When a B_Ga center in wurtzite gallium nitride (space group P6_3mc) (charge 0, atom: N with 4 Ga at 1.93 to 1.94 Å, 3.3 Å from the defect) is calculated with r2SCAN ΔSCF (remark: such values missed their lab check), the N 1s core-level shift relative to the perfect crystal is -0.10 eV, the initial-state term of ΔE_B(N 1s) (defective minus perfect crystal) is -0.15 eV and the screening contribution to the N 1s binding-energy shift with respect to the pristine crystal is 0.05 eV. When electron-impact dissociative attachment of BF3 gas forming BF2 and F⁻ is calculated with ωB97M-V//ωB97X-D3(BJ) (remark: not checked against measurements), the thermochemical threshold at 0 K is 4.00 eV. When a Sr_Mo center in molybdenite (molybdenum disulfide) (space group P6_3/mmc) is calculated with r2SCAN+rVV10 with HSE06 band edges (remark: a further charge may be stable; a lower state may be missing), the lower end of the stable charge-state range is -2 e. When the ligand transfer F* + BCl3 → Cl* + BFCl2, which hands Cl to a top Al atom (originally bonded to 3 O and 3 F; already with 2 Cl in place of as many F) on fluorine-passivated α-Al2O3(0001) with 15.3 fluorine atoms per nm² (1.37 nm² supercell) is calculated with RPBE//r2SCAN+rVV10 (remark: not checked against measurements; a surface atom is also pulled from its site), the reaction energy with products still adsorbed, relative to the separated reactants is 0.03 eV. We ran r2SCAN on a free-standing (110) slab, 1.9 nm thick, of cubic ruthenium aluminide (RuAl) (space group Pm-3m) (9 layers of atoms, upper face decorated with ordered oxygen adatoms (7.9 nm⁻²), J ∥ [001], T = 300 K) (remark: not checked against measurements; magnetic here, unlike the bulk, perhaps spuriously; functionals differ widely on its moments) and found that its G_ball/W is 26.7 G₀/nm, its Sharvin conductance per unit area is 1.09 ×10¹⁵ S/m², its per-area ballistic conductance ratio (G/A)/(G/A)_bulk is 0.860, its electrical conductivity normalized to the bulk value for the same constant relaxation time is 0.672, its majority-spin fraction of the ballistic conductance is 50 % and its G_bal/G_bal,clean along the same crystal direction is 0.926. When H on Se's site in free-standing monolayer 2H-WSe2 is calculated with rev-vdW-DF2 (remark: not checked against measurements), the neutral defect formation energy referenced to H2 gas and solid Se is 2.54 eV. When the TS for the gas-phase reaction of Al(CH3)3 with SiH(OSiH3)3 to give AlH(CH3)2 and Si(CH3)(OSiH3)3 (singlet path; second reactant: a molecular model of a hydride; surface modeled: silica) is calculated with ωB97X-D3(BJ), the interatomic distance R(Al-C) of the cleaving bond is 2.14 Å, the Al-C Mayer bond order (breaking bond) is 0.52, the interatomic distance R(Si-H) of the cleaving bond is 1.68 Å, the Si-H Mayer bond order (breaking bond) is 0.42, the incipient Al–H bond distance is 1.65 Å and the MBO(Al···H) for the bond being formed is 0.47. When rutile TiO2 with 2 Ti replaced by Al and 1 oxygen vacancy in a supercell of 16 formula units (lowest arrangement found, (001) film clamped to the lattice of RuO2, space group Fmm2, the ideal rutile cell's axes a ≤ b) is calculated with LDA (remark: not checked against measurements; the rutile cell can't hold a distortion that may lower it; functionals disagree on whether it's polar; the cell is polar, so this may be a frozen ferroelectric's response; undoped rutile TiO2 comes out much too soft; includes local shifts around the defects), the polarization estimated from nominal ionic charges is 7.4 μC cm⁻².